First-principles data

With rSCAN, we obtain for Cu(Mg) in MgAl2O4 spinel (12.5% Cu doping) a net spin moment of the cell of 1 μB and a largest spin moment on one atom of 0.665 μB.

With PET-OMat-S (machine-learned potential), we obtain for Cu(i)^× in In6AlAs5Sb2 [#1] (28-atom cell, chemical potentials of the pure elements) a formation energy of 1.09 eV.

With HSE06, we obtain for the (101) face of AuGaSe2 [#121] (film 10.3 angstroms in thickness) a calculated smallest direct gap of 2.606 eV.

With r2SCAN, we obtain for a (010) thin film of Ti5In (thickness of about 12 Å, with substitution of the outermost Ti by Zr) a magnetic moment of 0.06 μB per atom.

With r2SCAN+SOC, we obtain for Zn substituting for Al (next to 6 Al, 2 Co, 2 Ir and 4 Ni) in IrCoNi4Al6 [Fmm2] (1 in 12) a density of states within about 0.4 eV of the Fermi level of 0.461 states/eV per atom.

With r2SCAN, we obtain for the (100) surface of Ni3Si [I4/mmm] (3.5 Å film) a work function of 4.71 eV.

With r2SCAN, we obtain for a (110) thin film of TiVO4 (approximately 14 Å in thickness, {112}-oriented with respect to the parent tetragonal axes) an electron affinity of 5.18 eV.

With r2SCAN, we obtain for CaYPS [R3m] a volume of 23.3 Å³ per atom.

Calculations on V(Sn)^× (site 2 of 2) in TaSn3S8 [#164] (calculated in a cell of 36 atoms) with SG4 yield a density of states within about 0.4 eV of the Fermi level of 0.507 states/eV per atom.

With SCAN+rVV10, we obtain for Au substituting for Ag (site 1 of 2) in BeAg2SiTe4 [I-4] (1 in 16) (remark: doubtful: it includes the strain energy of another functional's geometry) a substitution energy of 0.13 eV.

With PBEsol, we obtain for He(i)^× in Mg2TiSiN4 [#31] (32-atom cell, chemical potentials of the pure elements) a formation energy of 1.31 eV.

Calculations on the (10-10) face of PdAuIn2 [#164] (film 14.5 angstroms in thickness) with BEEF-vdW (remark: doubtful: it includes the strain energy of another functional's geometry) yield a surface energy of 0.66 J/m².

Calculations on SrCu3O4 [Cmmm] with r2SCAN yield a lattice constant a of 5.468 Å, a lattice constant b of 10.92 Å and a lattice constant c of 3.557 Å.

Calculations on V(Al)^× (site 2 of 5) in ordered In0.125Al0.875N [#8] (calculated in a cell of 32 atoms) with PBEsol (remark: doubtful: the moment doesn't fit the electron count, so bands are partly filled on this k-mesh) yield a net spin moment of the cell of 1.876 μB and a largest spin moment on one atom of 0.427 μB.

With PBEsol, we obtain for the (110) face of CrIr [#123] (film 5.6 angstroms in thickness) (remark: doubtful) a spin polarisation near the Fermi level of 11.55 % and a largest spin moment on one atom of 2.280 μB.

Calculations on the (110) surface of Fe4Co3Pd [I41/amd] (6.1 Å film) with PBEsol yield a magnetic moment of 2.12 μB per atom.

With HSE06, we obtain for the (11-20) surface of Hf3O [P6322] (8.3 Å film) (remark: doubtful: it includes the strain energy of another functional's geometry) a surface energy of 2.67 J/m².

Calculations on Te(Sb) (site 2 of 4) in ordered In0.6Ga0.4P0.2Sb0.8 [#160] (substituted fraction x = 1/16) with r2SCAN yield a density of states within about 0.4 eV of the Fermi level of 0.096 states/eV per atom.

With HSE06, we obtain for K2HF [#166] a calculated band gap of 4.68 eV.

With r2SCAN+SOC, we obtain for the (11-20) face of Ta4SnC2P [#187] (film 8.1 angstroms in thickness) (remark: doubtful: it includes the strain energy of another functional's geometry) a surface energy of 2.36 J/m².

With LDA, we obtain for the (100) face of NbRhPtCu [#119] (film 7.8 angstroms in thickness) (remark: doubtful: it includes the strain energy of another functional's geometry) a surface energy of 2.91 J/m².

With HISS, we obtain for MoVS3Se [#6] a density of states within about 0.4 eV of the Fermi level of 0.274 states/eV per atom.

Calculations on ZrSnS4 [#26] with PET-OMAD-S+D3(BJ) (machine-learned potential) yield a lowest optical phonon at the zone centre (negative if imaginary) of 32.47 cm⁻¹.

Calculations on the (010) surface of Pb4SnSe2Te3 [C2/m] (4.4 Å film) with HISS yield a calculated band gap of 1.90 eV.